Task: estimate the r²SCAN+rVV10 result for cubic K₃SbS₃ in P2₁3, no. 198.
Answer: bulk elastic modulus 19 GPa

Q: What does r²SCAN+U give for Ba2La2Cu2Ti2O11 in P4/mmm?
A: The bulk elastic modulus is 148 GPa.